Computed values

ZrWVN₂ (space group Cc, No. 9) was studied in hybrid DFT (HSE06) (remark: doubtful: it includes the strain energy of another functional's geometry), where its E_f equals -0.89 eV atom⁻¹.
Ag₅InF₈ (space group C2/m, No. 12) was studied in DFT (r2SCAN), where its E_f equals -1.60 eV atom⁻¹.
Within r2SCAN+rVV10, Ta₂W₂Mo (space group I4mm, No. 107) is found to have an E_f of -0.13 eV atom⁻¹.
ZrTi₃Ta₄Si₄ (space group Amm2, No. 38) was studied in PET-OMAD-S (machine-learned potential), where its E_f equals -0.61 eV atom⁻¹.
InAl4P4As (space group R3m) was studied in PET-OMat-S (machine-learned potential), where its E_f equals -0.50 eV atom⁻¹.
Within SevenNet-0 (machine-learned potential), MgZn₄Se₃Te₂ (space group Cm, No. 8) is found to have an E_f of -0.71 eV atom⁻¹.
LaRuIrB₂ (space group I4̄m2, No. 119) was studied in DFT (r2SCAN), where its E_f equals -0.69 eV atom⁻¹.
Within rev-vdW-DF2, In₄As₃Sb (space group R3m, No. 160) is found to have an E_f of -0.15 eV atom⁻¹.
Al₄AsP₃ (space group P3m1, No. 156) was studied in SCAN (remark: doubtful: it includes the strain energy of another functional's geometry), where its E_f equals -0.71 eV atom⁻¹.
Within DFT (r2SCAN), HfNbSi₂C₄ (space group P3m1, No. 156) is found to have an E_f of -0.12 eV atom⁻¹.
Within DFT (PBEsol), Pb₅ZnSe₂Te₄ (space group P3m1, No. 156) is found to have an E_f of -0.22 eV atom⁻¹.
Within r2SCAN+D3(BJ), MgLuAlO4 (space group Imma) is found to have an E_f of -3.29 eV atom⁻¹.